First-principles data

1. Ni3IrSi4 (Pm, No. 6): SevenNet-l3i5 (machine-learned potential) volume 12.9 Å³ per atom
2. WHfO5 (Amm2, No. 38): PET-OMat-S (machine-learned potential) volume 14.6 Å³ per atom
3. NbP (I4_1md, No. 109): PBE volume 16.0 Å³ per atom
4. SrBaRhO4 (I4mm), -1.2% biaxial strain in the (001) plane: PET-OMat-S (machine-learned potential) volume 14.7 Å³ per atom